{"formula": "monoclinic (P21/c) ZrO2 with Sc on 3.12% of the cation sites and V on 3.12% of the cation sites", "case": "stress-free, one quasi-random Zr30ScVO64 cell", "xc": "PBEsol", "average clamped static dielectric constant": 22.1, "smallest eigenvalue of the static ε_r tensor at zero strain change": 17.5, "intermediate principal low-frequency dielectric constant at constant strain, ionic plus electronic": 23.2, "highest principal static k value at fixed strain": 25.6}
{"formula": "tetragonal strontium titanate", "sg": "I4/mcm", "case": "V_O–V_Ti, charge -1, spin 1/2, on the O site with 4 Sr and 2 Ti at a mean 2.49 Å, about C1 symmetry, nucleus: Ti with 6 O at 1.84 to 2.03 Å, 2.0 Å from the atom with the most spin", "xc": "DD-PBE0 on HSE06 geometries", "remark": "this charge is never the stable one; some of the distortion may be the host's own", "A_iso(⁴⁷Ti) [MHz]": 3.67, "anisotropic HFCC b(⁴⁷Ti) in A∥ = A_iso + 2b [MHz]": -0.46, "⁴⁷Ti quadrupolar coupling constant [MHz]": -18.1, "atomic spin population (Voronoi partitioning) [electrons]": -0.035}
{"formula": "N loss from CH₃N* to give CH₃* and N* on Si-terminated C49-TiSi₂(021) (a axis shortest, b axis longest)", "xc": "rev-vdW-DF2", "remark": "not checked against measurements", "ΔE_r (each adsorbed species calculated separately) [eV]": -0.73}
{"formula": "amorphous InGaZnO4 of low density (5.24 g/cm³)", "case": "O atom (bonded to 2 In and 2 Zn; 2.70 Å from the defect) at interstitial H (charge -1; as H on metal; nearest metals Zn at 1.6 Å, Zn at 1.7 Å, Ga at 3.0 Å, In at 3.1 Å and Zn at 3.1 Å)", "xc": "HSE06 on r²SCAN geometries", "remark": "such values missed their lab check; a learned potential made the glass; usually not the lowest form at this charge; includes a lasting rearrangement of the glass", "¹⁷O quadrupolar coupling constant C_Q [MHz]": -1.65}
{"formula": "gas-phase dissociation MoCpCl2⁺ → MoCl2 + Cp⁺", "xc": "ωB97M-V//ωB97X-D3(BJ)", "remark": "not checked against measurements", "0 K dissociation energy [eV]": 4.77}
{"formula": "SnO₂ (P42/mnm) heavily doped with Ta to 1.7×10²¹ cm⁻³ (6.25% substitution of Sn)", "case": "neutral dopants in a periodic supercell, undoped r2SCAN lattice parameters, without SOC", "xc": "TASK on r²SCAN geometries", "remark": "not checked against measurements; dopant states pin the Fermi level, so the carrier count is an estimate", "valence-band shift ΔE_v relative to the undoped crystal, aligned at the host cores [eV]": -0.063, "Bloch character retained by the valence band edge [%]": 99, "Ta-projected weight of the valence-band edge [%]": 0.0, "ΔE_CBM (doped minus undoped, host cores aligned) [eV]": 0.099, "Bloch character retained by the conduction band edge [%]": 95, "Ta share of the CB edge [%]": 1.9}
{"formula": "gaseous SiF2(NHtBu)", "case": "name: (tert-butylamido)difluorosilicon", "xc": "ωB97X-D3(BJ)", "Hirshfeld charge on Si [e]": 0.42, "Hirshfeld atomic charge of each F [e]": -0.20, "Hirshfeld charge on the tert-butylamido ligand [e]": -0.01, "Hirshfeld spin population ρ_spin(Si)": 0.71, "Hirshfeld spin population ρ_spin of each F": 0.07, "Hirshfeld spin population on the tert-butylamido ligand": 0.16}
{"formula": "MgAl₂O₄ (amorphous)", "case": "reaction Mg-O + H2O → Mg-OH + H-O of one molecule with one Mg-O bond, lowest of all such bonds tested", "xc": "r²SCAN on r²SCAN+rVV10 geometries", "remark": "the same calculation in r2SCAN+rVV10 missed its lab check on reaction energies; a learned potential made the glass; the search is unsure in glasses with a metal; includes a lasting rearrangement of the glass", "reaction energy ΔE referenced to the isolated molecule and the bare glass, negative if favorable [eV]": -0.73}
{"formula": "h-GaN (layers fixed flat) with 50% Sc on the cation sublattice in fully substituted c-axis columns", "case": "Ga₂₄Sc₂₄N₄₈ supercell, zero stress", "xc": "r2SCAN", "remark": "not checked against measurements", "energy difference from the wurtzite phase, E − E_wurtzite [meV per formula unit]": 97.2}
{"formula": "SiF(CH₃)₂* → SiFCH₃* + CH₃* on Mo(110)", "xc": "harmonic transition-state theory on r²SCAN+rVV10//rev-vdW-DF2", "remark": "the same calculation in rev-vdW-DF2 missed its lab check on barriers", "log10 of the forward rate constant in s⁻¹ at 200 °C": 7.8, "log10 of the forward rate constant in s⁻¹ at 300 °C": 8.7, "log10 of the forward rate constant in s⁻¹ at 400 °C": 9.3, "log10 of the reverse reaction rate per site in s⁻¹ at unit coverages and 300 °C": 5.5}
{"formula": "Hf–Ta pair (neutral atoms, isolated)", "case": "collision: head-on, energy: CM frame, electronic state: lowest found", "xc": "scalar-relativistic r²SCAN", "remark": "not checked against measurements", "turning-point distance for a collision energy of 300 eV [Å]": 0.969, "turning-point distance for a collision energy of 1000 eV [Å]": 0.749, "turning-point distance for a collision energy of 3000 eV [Å]": 0.572}
{"formula": "antipolar orthorhombic Pbca Hf₀.₅Zr₀.₅O₂ with a titanium cation fraction of 12.5%", "case": "fully relaxed, single Hf₁₄Zr₁₄Ti₄O₆₄ SQS", "xc": "PBEsol", "remark": "not checked against measurements", "shortest pseudocubic lattice parameter [Å]": 4.966, "intermediate pseudocubic lattice constant [Å]": 5.028, "longest edge of the pseudocubic cell [Å]": 5.199}
{"formula": "CH₃CH₂CH₂(ads) → CH₃CH₂CH(ads) + H(ads) on Si-terminated Mo₃Si(110)", "xc": "RPBE//rev-vdW-DF2", "remark": "not checked against measurements", "ΔE_r (each adsorbed species calculated separately) [eV]": 0.77}
{"formula": "subsurface B_i in Al(111)", "case": "most stable subsurface site at depths of 2.15 to 4.3 Å, 2.0 B per nm²", "xc": "BEEF-vdW on rescaled rev-vdW-DF2 geometries", "remark": "the same calculation in rev-vdW-DF2 missed its lab check on pure metals", "energy of absorption per B atom from BH₃ gas with release of 3/2 H₂ gas (negative if exothermic) [eV]": 0.30}
{"formula": "Cl at the Σ7 (111) twist grain boundary in fcc Cu", "case": "0.86 solute atoms per nm²", "xc": "r2SCAN", "remark": "this method missed its lab check", "strongest-binding-site segregation energy, relative to the most stable site in bulk Cu (negative if bound) [eV]": -0.61}
{"formula": "acid attack by aqueous H₃O⁺ on the silicon nitride model cluster Si(NHSiH₃)F₂-NHSiH₃ with hydrolysis of its Si–N bond", "case": "microsolvated by 3 extra waters, 1 mol/L etchant, associative route", "xc": "ωB97M-V/SMD//B3LYP-D4", "remark": "this method missed its lab check", "electronic energy change from the isolated reactants to the product complex [kJ mol⁻¹]": -123.0}
{"formula": "gas-phase reaction MoO2(NEtMe)2 → MoO2(NEtMe) + NEtMe", "xc": "a collision-limit estimate on ωB97M(2)//PBE0-D3(BJ)", "remark": "not checked against measurements", "log10 of the upper limit to the high-pressure-limit rate constant (s⁻¹) at 200 °C": -16.0, "log10 of the upper limit to the high-pressure-limit rate constant (s⁻¹) at 300 °C": -9.7, "log10 of the upper limit to the high-pressure-limit rate constant (s⁻¹) at 400 °C": -5.2}
{"formula": "hydroxylated α-Al₂O₃(0001) slab bearing 15.3 bridging OH per square nanometer of surface", "case": "band of the O-H stretch of weakly hydrogen-bonded OH bonded to two Al and Hf (2 modes per cell) at the reacting site after the step O-H* + O-HfCl3* → (O)2HfCl2* + HCl (earlier: HfCl4 binds at O-H and loses Cl as HCl), 1.4 nm² supercell", "xc": "PBEsol", "remark": "not checked against measurements; the product may have lower forms; rough, from few k-points", "IR intensity per cell summed over both in-plane directions [km/mol]": 590}
{"formula": "the aqueous equilibrium [In(H2O)6]³⁺ + C6H12NO4⁻ ⇌ [In(C6H12NO4)(H2O)3]²⁺ + 3 H2O", "case": "ligand, in any protonation state: bicinate", "xc": "ωB97M-V/SMD//B3LYP-D4 with no outer waters", "remark": "this method missed its lab check; the method's mean absolute error on like measurements is 8.1 log units", "log10 of the association constant at 25 °C": 22.5, "standard Gibbs free energy change for the reaction at 25 °C [kJ mol⁻¹]": -128.6}
{"formula": "gas-phase reaction TeMe(OMe) → TeMe + OMe", "xc": "PBE0-D3(BJ)", "remark": "not checked against measurements; spin-orbit coupling is treated only roughly", "bond dissociation enthalpy (BDE) at 298 K [kJ mol⁻¹]": 194.2, "reaction entropy change at 298 K, 1 bar [J/(mol K)]": 146}
{"formula": "Na₂Si₂O₅ (amorphous)", "case": "reaction Si-O + H2O → Si-OH + H-O of one molecule with one Si-O bond, for cleavage of an individual 1.57 Å Si–O bond chosen for a low-lying transition state, target Si bearing 4 O, departing O shared by 1 Si and 3 Na at 92°, 100° and 147° to that bond", "xc": "r²SCAN on r²SCAN+rVV10 geometries", "remark": "not checked against measurements; a learned potential made the glass; other bonds change too; the search is unsure in glasses with a metal", "energy of the pre-reaction complex relative to the gas-phase molecule and the bare glass [eV]": -0.55}
{"formula": "SiHF₂(ads) → SiF₂(ads) + H(ads) on Si-terminated CoSi₂(111)", "xc": "RPBE//rev-vdW-DF2", "remark": "not checked against measurements", "ΔE_r (each adsorbed species calculated separately) [eV]": -0.15}
{"formula": "ordered Hf₀.₅Zr₀.₅O₂", "sg": "Pc", "case": "C_O, polar orthorhombic phase, Hf and Zr in alternate (001) planes, charge -1, spin 1/2, on the O site with 2 Hf and 2 Zr at a mean 2.19 Å, about C1 symmetry, nucleus: O with 2 Hf at 2.13 to 2.23 Å and 2 Zr at 2.17 to 2.28 Å, 2.55 Å from the atom with the most spin", "xc": "r²SCAN on HSE06 geometries", "remark": "this charge is never the stable one", "C_Q(¹⁷O) [MHz]": 1.11, "atomic spin population (Voronoi partitioning) [electrons]": 0.057}
{"formula": "an adatom of Ti on free-standing monolayer GaSe", "xc": "rev-vdW-DF2", "remark": "such values missed their lab check", "(+1/+2) charge transition level above the VBM [eV]": -0.48, "(+1/+2) charge transition level below the CBM [eV]": 2.34, "absolute (+2/+1) transition level (vacuum level = 0) [eV]": -6.50}